Calculated properties

According to RPBE on rescaled r2SCAN geometries, a substrate-free layer, 3.1 nm thick, parallel to the (0001) plane of intermetallic Al3Ir (P6_3/mmc, no. 194) (24 atomic layers, Al termination on both faces, as-cut d_12 = 1.32 Å to the mixed Al/Ir subsurface layer) (remark: not checked against measurements) has an E − E_bulk per atom at 0 K of 0.080 eV atom⁻¹ and a (E − E_bulk)/A at 0 K (A the nominal surface area) of 1.27 J m-2.